DFT results

Within r2SCAN+rVV10, the (10-11) surface of KZrTe2 (R-3m) is found to have a surface energy γ of 0.53 J m-2.
The (0001) surface of covellite CuS (P63/mmc) was studied in r²SCAN, where its surface energy γ equals 0.46 J m-2.
BaNiC₂ (100) (Amm2) (treated as non-magnetic) was studied in r²SCAN, where its surface energy γ equals 0.94 J m-2.
orthorhombic perovskite NaPaO₃ (100) was studied in r2SCAN+rVV10, where its surface energy γ equals 1.28 J m-2.